At the optB86b-vdW on r2SCAN geometries level, Zn at the Ti position (ZnTi) in titanium disilicide (Fddd) (remark: not checked against measurements) shows an E_sol(Zn), μ_Zn = E_bulk(Zn), μ_Ti = E_bulk(Ti) of 3.52 eV.
At the transition-state theory on HSE06-D3(BJ)//r2SCAN+rVV10 level, the reaction MoCl5 → MoCl4* + Cl* at a full inhibitor layer of butanethiol (bound by BuSH + OH* → C4H9S* + H2O; 4.1 per nm²), less one molecule per cell, on a-WO₃ surface (4.1 OH nm⁻²) representing the native oxide of tungsten (1.46 nm² cell, gas at 10 Pa) (remark: not checked against measurements; from a constrained structure, not a true saddle; one patch of a glass that a learned potential made; with estimated vibrations) shows a log10(k/s⁻¹) from the adsorbed state at 400 °C of 2.2.
According to DFT-PBEsol, the Σ9(771)/(5̄5̄7)[11̄0] asymmetric tilt grain boundary of fcc iridium (remark: the same calculation in r2SCAN missed its lab check; may depend on the cell's size) has an EGB of 1.574 J/m².
According to PBEsol + Boltzmann transport with a constant mean free path, Pt₃Ga (P4/mbm) (r2SCAN structure) (remark: not checked against measurements) has a transverse orbital magnetoresistance ratio averaged over three axes for field times mean free path of 100 T nm of 2.0 %, a transverse orbital magnetoresistance ratio averaged over three axes for field times mean free path of 1000 T nm of 51 %, a relative resistivity change from orbital motion in a longitudinal magnetic field, averaged over three axes at Bℓ = 100 T nm of 0.99 % and a relative resistivity change from orbital motion in a longitudinal magnetic field, averaged over three axes at Bℓ = 1000 T nm of 20 %.
At the transition-state theory on optB88-vdW//r2SCAN+rVV10 (no better than guessing on published processes) level, the initial uptake of HfCl4 after the inhibitor (dimethylamino)trimethylsilane (100 Pa; a full layer wherever it stays) on bare Cu(111) versus β-Si₃N₄(0001) with 6.0 OH and 6.0 NH per nm² (precursor at 10 Pa) (remark: r2SCAN+rVV10 missed its lab check on sticking probabilities; first steps on ideal surfaces, not a film's selectivity; the limits are for a further step that takes 1 s or no time; the slab has a lower form; this approach missed its lab check on selectivity; uptake on hydroxylated Si3N4 is rough) shows a lower limit of lg of the ratio of uptake rates, Cu(111) over hydroxylated Si₃N₄, at 150 °C of 7.7, a lower limit of lg of the ratio of uptake rates, Cu(111) over hydroxylated Si₃N₄, at 250 °C of 4.1, a lower limit of lg of the ratio of uptake rates, Cu(111) over hydroxylated Si₃N₄, at 350 °C of 1.7, an upper limit of lg of the ratio of uptake rates, Cu(111) over hydroxylated Si₃N₄, at 150 °C of 15.7, an upper limit of lg of the ratio of uptake rates, Cu(111) over hydroxylated Si₃N₄, at 250 °C of 13.7 and an upper limit of lg of the ratio of uptake rates, Cu(111) over hydroxylated Si₃N₄, at 350 °C of 12.2.
According to PBEsol on rescaled r2SCAN geometries, P bound to the Ni vacancy in nickel monoaluminide (Pm3̄m) (P next to 8 Al and 6 Ni, including the vacancy's formation, P taken from PH3 with release of H2, removed Ni referred to the pure element) (remark: not checked against measurements) has an energy of solution ΔE_sol (ZPE not included) of 1.89 eV and a zero-point-corrected dissolution energy (zero-point term from r²SCAN) of 1.70 eV.
According to DFT-r2SCAN, Sr₃Al₂Si₂ (Immm) (r2SCAN structure, axes a < b < c) has an areal ballistic conductance for transport normal to the (001) plane of 0.0467 ×10¹⁵ S/m², an areal ballistic conductance for transport normal to the (100) plane of 0.239 ×10¹⁵ S/m², an areal ballistic conductance for transport normal to the (010) plane of 0.176 ×10¹⁵ S/m², an areal ballistic conductance for transport normal to the (110) plane of 0.228 ×10¹⁵ S/m², an areal ballistic conductance for transport normal to the (101) plane of 0.234 ×10¹⁵ S/m² and an areal ballistic conductance for transport normal to the (011) plane of 0.172 ×10¹⁵ S/m².
At the ωB97M-V//ωB97X-D3(BJ) level, the gas-phase reaction Hf(CH3O)3Cp + HOSiH2OSiH2OH → Hf(OSiH2OSiH2OH)(CH3O)3 + CpH (second reactant: a molecular model of a pair of neighbouring silanols; surface modeled: silica) (remark: not checked against measurements; a proton relay through the neighboring OH wasn't searched, and can be far lower; another of the model's groups binds in the highest saddle, which may lie too low) shows an enthalpic barrier at 298 K from infinitely separated reactants along the singlet reaction path of -10.1 kJ mol⁻¹.
According to r2SCAN ΔSCF on r2SCAN+rVV10 geometries, a surface Cl atom (bonded to Si, and to Hf of the adsorbate; 0.1 Å below the adsorbate-free surface's top heavy atom; one of 2 alike) beside intact adsorbed HfF4 on silicon (100) surface in the 2×1 reconstruction with one chlorine atom bonded to each dimer atom (coverage 0.85 per nm²) (remark: its lab check passed, but had no case like this; at best metastable, as a reacted form is lower) has a binding energy Eb of the chlorine 2p3/2 level with respect to the vacuum level of the surface without adsorbates (calibrated to one measured line) of 205.03 eV.
According to DFT-r2SCAN, a Ge–O defect pair (Ge_Zr–Oᵢ) in monoclinic zirconium dioxide (P2₁/c) (in its lowest form at each charge) (remark: not checked against measurements) has a (0/2-) thermodynamic transition level above the valence band edge of 1.62 eV, a shift per unit pressure of the (0/-2) defect level measured from the valence band edge, ET − EV of -23 meV/GPa and a shift per unit pressure of the (0/-2) trap depth measured from the conduction band edge, EC − ET of 24 meV/GPa.
At the transition-state theory on ωB97M(2)//PBE0-D3(BJ) level, the gas-phase reaction MoOBr4 + H2 → Mo(O)HBr3 + HBr (remark: not checked against measurements) shows a common logarithm of the pseudo-unimolecular rate constant in s⁻¹ at 200 °C with the co-reactant at 100 Pa of -9.2, a common logarithm of the pseudo-unimolecular rate constant in s⁻¹ at 300 °C with the co-reactant at 100 Pa of -6.9 and a common logarithm of the pseudo-unimolecular rate constant in s⁻¹ at 400 °C with the co-reactant at 100 Pa of -5.3.
At the ωB97X-D3(BJ) level, gaseous InMe3(OH2)⁻ (doublet, in loosely held pieces, anion of: aquatrimethylindium) shows a shortest In–C interatomic distance of 2.222 Å and a d(In–O) of 3.663 Å.
At the DFT-HSE06 level, magnesium- and niobium-codoped wurtzite GaN, with 4.17% and 2.08% of cation sites occupied, respectively (stress-free, one quasi-random Ga45Mg2NbN48 cell, single domain) (remark: not checked against measurements) shows an elastic stiffness coefficient c11 (Voigt notation) of 351 GPa, an elastic stiffness coefficient c12 (Voigt notation) of 132 GPa, an elastic stiffness coefficient c13 (Voigt notation) of 98 GPa, an elastic stiffness coefficient c33 (Voigt notation) of 375 GPa and an elastic stiffness coefficient c44 (Voigt notation) of 96 GPa.
According to r2SCAN with a full core hole, an O atom (of a hydroxyl; neighbours Ga at 1.91 Å (which has 5 O), In at 2.23 Å (6 O), Zn at 2.24 Å (6 O); H at 0.994 Å; 0.99 Å from the defect) at interstitial H (charge +1; as a hydroxyl; nearest metals Ga at 2.3 Å, Zn at 2.5 Å, In at 2.6 Å, In at 2.9 Å and Ga at 2.9 Å) in a-InGaZnO (In:Ga:Zn = 1:3:6) (1 eV broadening, energy scale calibrated to ZnO's measured peak) (remark: such values missed their lab check; a learned potential made the glass) has a photon energy at which the O K-edge absorption cross section first reaches 0.25 Mb of 533.67 eV, an O K-edge XAS centroid (528–548 eV) of 539.78 eV, an O K-edge XAS peak position (1st of 2 peaks) of 537.1 eV and an E_peak (O K-edge XAS, 2nd of 2 peaks) of 539.0 eV.
At the CCSD(T)//ωB97X-D3(BJ) level, the gas-phase ion-pair dissociation e⁻ + LaCl₃ → LaCl₂⁺ + Cl⁻ + e⁻ (remark: not checked against measurements) shows a thermochemical reaction threshold ΔE(0 K) of 7.68 eV.
At the scalar-relativistic r2SCAN level, an isolated C⁰–P⁰ atom pair (lowest electronic state found, positive if the P end is positive) shows a permanent dipole moment (PDM) at R = 1.3 Å of 0.80 D and a permanent dipole moment (PDM) at R = 1.4 Å of 0.83 D.
At the scalar-relativistic r2SCAN level, an isolated Be⁰–Cl⁰ atom pair (lowest electronic state found) shows an energy of the highest occupied orbital at an internuclear distance of 0.07 Å of -2.57 eV, an energy of the highest occupied orbital at an internuclear distance of 0.1 Å of -2.69 eV, an energy of the highest occupied orbital at an internuclear distance of 0.125 Å of -2.79 eV, an energy of the highest occupied orbital at an internuclear distance of 0.15 Å of -2.70 eV, an energy of the highest occupied orbital at an internuclear distance of 0.2 Å of -2.57 eV and an energy of the highest occupied orbital at an internuclear distance of 0.25 Å of -2.49 eV.
At the HSE06 + transition-state theory with r2SCAN prefactors level, an H at an O vacancy site in amorphous Ga Zn oxide with Ga and Zn in the atomic ratio 1:2 (mean over sites) (remark: a learned potential made the glass; not checked against measurements) shows a log10 of the jump rate in Hz at 100 °C, lowest-barrier H hop between metal neighbours, charge state +1 of -11.2, a log10 of the jump rate in Hz at 250 °C, lowest-barrier H hop between metal neighbours, charge state +1 of -4.1 and a log10 of the jump rate in Hz at 400 °C, lowest-barrier H hop between metal neighbours, charge state +1 of -0.2.
According to PBEsol on r2SCAN+rVV10 geometries, (Y + Mo)-doped rutile TiO₂ (8-f.u. cell, Ti sites substituted with 2 Y and 1 Mo) (lowest arrangement found, stress-free, space group Imm2, the ideal rutile cell's axes a ≤ b) (remark: not checked against measurements) has an average Born effective charge of Ti along the a axis of 5.19 e, an avg. Ti Born effective charge (BEC, bb component) of 5.19 e, a mean cc component of the Born effective charge tensor of Ti of 6.11 e, an average Born effective charge of Mo along the a axis of 4.98 e, an avg. Mo Born effective charge (BEC, bb component) of 4.98 e and a mean cc component of the Born effective charge tensor of Mo of 5.32 e.
According to r2SCAN+rVV10, In cluster with 3 atoms on Ta(110) (unreacted with the surface) (remark: this method missed its lab check) has an energy of the heaped or upright form less the flat-lying form of 1.05 eV.
At the r2SCAN-D4//ωB97X-D3(BJ) level, the gas-phase dissociative ionization e⁻ + SiHFCl → SiHCl⁺ + F + 2 e⁻ (remark: not checked against measurements) shows a thermochemical reaction threshold ΔE(0 K) of 14.28 eV.
According to rev-vdW-DF2, the reaction CH2NH2* → CHNH2* + H* on Si-terminated HfSi(210) (axes b < c < a) has a d(C–H) at the transition state for the bond being cleaved of 1.68 Å, a transition-state imaginary-mode wavenumber with immobile slab atoms, sign dropped of 1048 cm-1, a Q_ads^TS (Bader, net) of -1.00 e and a zero-point energy contribution to the forward activation barrier of -0.17 eV.
According to HSE06 on r2SCAN geometries, an O atom (of a hydroxyl; neighbours In at 2.19 Å (which has 5 O), In at 2.24 Å (7 O), In at 2.28 Å (6 O); H at 1.004 Å; 1.0 Å from the defect) at interstitial H (charge -1; as a hydroxyl; nearest metals In at 2.4 Å, In at 2.5 Å, In at 2.6 Å, In at 2.8 Å and In at 3.1 Å) in amorphous In2O3 (remark: such values missed their lab check; a learned potential made the glass; the structure isn't a minimum in HSE06; metals trap two of the electrons, and in HSE06 such forms are almost never as stable as charge +1; includes a lasting rearrangement of the glass) has a ¹⁷O NMR quadrupolar coupling parameter C_Q of -3.32 MHz and a ηQ of 0.69.
At the HSE06 ΔSCF on r2SCAN geometries level, P at the Al position (PAl) in 2H-aluminum nitride (charge 0, atom: P with 3 N at 1.78 Å, part of the defect) (remark: such values missed their lab check, which had only other elements) shows a P 2p XPS chemical shift vs. P on the Al site (q = +2) of -3.30 eV.